Calculated properties

When an isolated neutral Mg–Fe atom pair (lowest-lying state found, taken as positive with the positive pole at Fe) is calculated with scalar-relativistic r²SCAN, the dipole moment with the atoms 1.6 Å apart is 0.21 D, the dipole moment with the atoms 1.8 Å apart is 0.24 D, the dipole moment with the atoms 2 Å apart is 0.17 D, the dipole moment with the atoms 2.2 Å apart is 0.02 D and the dipole moment with the atoms 2.4 Å apart is -0.16 D. We ran r2SCAN on a Zn atom (bonded to 4 O; 3.09 Å from the defect) at interstitial H (charge -1; as H on metal; nearest metals Ga at 1.6 Å, Zn at 2.0 Å, Ga at 2.6 Å, Zn at 3.1 Å and In at 3.2 Å) in a-InGaZnO4 at a low density of 5.53 g/cm³ (remark: such values missed their lab check; a learned potential made the glass; usually not the lowest form at this charge) and found that its ⁶⁷Zn quadrupole coupling C_Q (eQV_zz/h) is 18.8 MHz and its quadrupolar asymmetry parameter ηQ is 0.65. When a Si DB with three O nearest neighbours near the Si(001)/SiO2 interface (model #2) (2.6 Å into the amorphous SiO2 from interface 1, total charge 0, reaction: Si-H + HCl → Si-Cl + H2) is calculated with r²SCAN + harmonic transition-state theory (remark: one path at one site in one model; only H's modes are counted; no tunnelling; not checked against measurements), the H/D KIE for the forward step at 125 °C is 2.1, the H/D KIE for the forward step at 400 °C is 1.8, the kinetic isotope effect on the reverse rate constant, kH/kD, at 125 °C is 1.6 and the kinetic isotope effect on the reverse rate constant, kH/kD, at 400 °C is 1.8. When a single S atom adsorbed on a suspended 2H-MoS2 monolayer is calculated with HSE06, the stable charge state at midgap Fermi level is 0.00 e and the sole stable charge state is 0.00 e. When an isolated pair of neutral Hg and Tl atoms (lowest electronic state found, relative to the separate atoms) is calculated with scalar-relativistic LDA (remark: not checked against measurements; lacks spin-orbit coupling, which matters here), the interatomic potential at 2 Å is 4.869 eV, the interatomic potential at 2.2 Å is 1.483 eV, the interatomic potential at 2.4 Å is 0.097 eV, the interatomic potential at 2.6 Å is -0.417 eV and the interatomic potential at 2.8 Å is -0.555 eV. We ran HSE06 on interstitial Li in alpha-quartz SiO2 (P3221) (charge 0, spin 1/2, about C1 symmetry, nucleus: O with 2 Si at 1.60 to 1.61 Å, 3.46 Å from the atom with the most spin) (remark: this charge is never the stable one; its structure isn't quite that of the measured centre) and found that its atomic p spin population ρp (PAW sphere) is 0.005 electrons. We ran B2GP-PLYP-D3(BJ)//ωB97X-D3(BJ) on the gas-phase electron-impact dissociative ionization e + FCO → CO⁺ + F + 2e (remark: not checked against measurements) and found that its thermodynamic threshold energy at 0 K is 15.53 eV. When interstitial N in Ru (P63/mmc) (under 1 bar of N2, if no compound forms) is calculated with RPBE on rescaled r²SCAN geometries (remark: the same calculation in r2SCAN missed its lab check on heats of solution), the base-10 logarithm of the solid solubility of nitrogen at 100 °C in atoms per matrix atom is -33.0, the base-10 logarithm of the solid solubility of nitrogen at 400 °C in atoms per matrix atom is -20.3 and the base-10 logarithm of the solid solubility of nitrogen at 800 °C in atoms per matrix atom is -14.3. We ran ωB97M-V//ωB97X-D3(BJ) on the gas-phase dissociative ionization e⁻ + MnCpF → MnCp + F⁺ + 2 e⁻ (remark: not checked against measurements) and found that its thermodynamic threshold energy at 0 K is 22.99 eV. When the reaction O-H* + MoO2Cl2 → O-MoO2Cl* + HCl on a-TiO2 with a surface OH coverage of 4.1 per nm² (1.46 nm² supercell) is calculated with optB88-vdW//r²SCAN+rVV10 (remark: not checked against measurements; one patch of a glass that a learned potential made), the ΔE, separated reactants → adsorbed products is -1.04 eV, the ΔE_rxn (separated reactants → separated products) is -0.55 eV and the ΔE_des (gaseous product) is 0.49 eV. We ran RPBE//r²SCAN+rVV10 on the etch step *MoO + *O → MoO2(g) (the Mo is an adatom, and takes O from the terrace) on Mo(110) with its terrace covered by 8.0 O per nm² (1.12 nm² surface cell) (remark: not checked against measurements; the open-shell product is less sure) and found that its overall energy barrier, desorption included (largest energy rise from any state to any later state) is 3.33 eV. We ran HSE06 on F at an interstitial site (F_i) in α-gallia (atoms exchanged with reservoirs of the pure elements) (remark: a lower state may be missing; not checked against measurements) and found that its defect formation energy with EF halfway between the VBM and CBM is 1.46 eV, its most stable charge state with the Fermi level at midgap is 1 e, its defect formation energy ΔHD,q (q = +3, EF = EV) is -2.80 eV, its defect formation energy ΔHD,q (q = +1, EF = EV) is -0.86 eV and its defect formation energy ΔHD,q (q = -1, EF = EV) is 4.23 eV. When gas-phase negative ion formation via e⁻ + TiH2Cl → TiH2 + Cl⁻ is calculated with r²SCAN-D4//ωB97X-D3(BJ) (remark: not checked against measurements), the thermodynamic threshold energy at 0 K is 1.23 eV. When bulk α-PbO2-type (Pbcn) SnO2 is calculated with r²SCAN on r²SCAN+rVV10 geometries (remark: not checked against measurements), the total energy minus that of the bulk rutile (P42/mnm) phase is 50.4 meV per cation. When a Mo atom (in C5MoO5; bonded to 5 C, and to Si of the surface) of reacted Mo(CO)6 (split into C5MoO5 (on Si) and CO (on Si)) on clean Si(100)-p(2×2) surface with asymmetric dimers (surface coverage 0.85 nm⁻²) is calculated with PBEsol ΔSCF on r²SCAN+rVV10 geometries (remark: its lab check passed, but had no case like this; its calibration, in a metal, may not carry over; other products may be lower; less sure for a transition metal in a compound), the Mo 3d5/2 binding energy (referenced to the vacuum level of the adsorbate-free surface, calibrated to one measured line) is 233.20 eV. When (110)-twinned MnP-type NiSi with Si replaced by Ti at the twin boundary (GB solute coverage = 1.47 atoms nm⁻²) is calculated with r2SCAN (remark: not checked against measurements), the E_seg (best site, relative to the matching site in bulk NiSi, negative if bound) is -0.95 eV.